Calculations on rhombohedral Al$_3$FeZr$_2$ in R$\bar{3}$m, #166 with r2SCAN yield a mean formation energy of a set of vacancies of 2.21 eV.

With HSE06, we obtain for monoclinic Ti$_2$AgHoO$_6$ in Pm, #6 (remark: 4f levels left out) a calculated E$_{gap}$ of 2.92 eV.

Calculations on triclinic PdIn$_7$V$_7$O$_{32}$S in P1, #1 with r2SCANh yield a cell volume per atom of 13.4 A^3/atom.

With r2SCAN, we obtain for the (2 1 0) surface plane of orthorhombic PtHo in Pnma, #62 a WF of 3.45 eV.

With r2SCAN, we obtain for the (10$\bar{1}$4) surface plane of rhombohedral Ta$_8$Ag$_9$O$_{24}$ in R$\bar{3}$, #148 (remark: perhaps lowered by a distortion) a surface energy per unit area of 0.47 J/m^2.

Calculations on orthorhombic GaAuZr$_3$ in Pmn2$_1$, #31 with r2SCAN (remark: the magnetic order is undecided) yield a maximum local magnetic moment of 0.16 μ_B, a μ_0M_s of 0.00 T, a magnitude of the spin polarization at the Fermi level of 0.00 % and a ferromagnetic stabilization energy relative to the lowest competing magnetic order of -2 meV per magnetic atom.

Calculations on the (0 0 1) surface plane of tetragonal TiS in P4/nmm, #129 with r2SCAN+rVV10 yield a WF of 3.87 eV.

Calculations on orthorhombic Nb$_2$SrSe$_4$ in P2$_1$2$_1$2$_1$, #19 with r2SCAN yield a cell volume per atom of 24.1 A^3/atom.

Calculations on CuMg7Zn8Be15AlTe32 in P-42m with r2SCAN yield a magnetic moment of 0.00 Bohr magnetons per atom.

Calculations on cubic Al$_3$Ir$_4$Si in Im$\bar{3}$m, #229 with r2SCAN yield a cell volume per atom of 13.3 A^3/atom.

Calculations on La2CdNiO6 in P21/c with r2SCAN yield a magnetic moment of 0.00 Bohr magnetons per atom.

With r2SCAN+rVV10, we obtain for tetragonal GaCsO$_2$ in I$\bar{4}$2d, #122 an E$_{form}$ of -2.05 eV atom⁻¹.

Calculations on BiCu$_{4}$AsI$_{4}$ in R3m with HSE06+D3 yield a magnetic moment of 0.00 Bohr magnetons per atom.

Calculations on rhombohedral Sn$_{10}$Ga$_3$Zn$_3$Ni$_8$ in R3m, #160 with OFR2 yield an E$_{form}$ of -0.22 eV atom⁻¹.

Calculations on triclinic W$_6$OsTiBa$_{16}$O$_{40}$ in P1, #1 with r2SCAN yield a theoretical density of 7.06 g/cm³, an energy above the convex hull of competing phases of 14 meV/atom and a cohesive energy of 6.09 eV atom⁻¹.

With r2SCAN, we obtain for LiSbF6 in R-3 a bulk modulus K of 18 GPa.

With HSE06, we obtain for tetragonal CdTlF$_3$ in P4/nmm, #129 a calculated E$_{gap}$ of 3.92 eV.

With r2SCAN, we obtain for LaNi4Ru in Cmmm a theoretical density of 8.79 g/cm³, an energy above the convex hull of competing phases of 52 meV/atom, a cohesive energy of 4.96 eV atom⁻¹ and a density of states at the Fermi level of 0.71 per eV per atom.

With HSE06, we obtain for triclinic Mo$_2$Bi$_5$O$_{11}$Cl$_5$ in P$\bar{1}$, #2 a calculated lowest direct bandgap of 3.04 eV and a calculated energy gap including spin-orbit interaction of 2.69 eV.

Calculations on RaBa3SrO(O2)4 in P4/nmm with r2SCAN yield a cell volume per atom of 17.1 A^3/atom.

Calculations on rhombohedral Cs$_2$Zr$_6$TiTa$_2$C$_6$Bi$_4$ in R$\bar{3}$, #148 with r2SCAN yield a shear modulus μ of 29 GPa and a Young's modulus of 72 GPa.

Calculations on monoclinic Cd$_2$Li$_3$SbO$_6$ in C2/m, #12 with r2SCAN yield an E$_{form}$ of -1.74 eV atom⁻¹.

With r2SCAN, we obtain for Mo2FeAl3 in R-3m an E$_{form}$ of -0.21 eV atom⁻¹.

With r2SCAN, we obtain for orthorhombic SnSi$_{23}$O$_{48}$ in Cmmm, #65 a bulk modulus K of 303 GPa.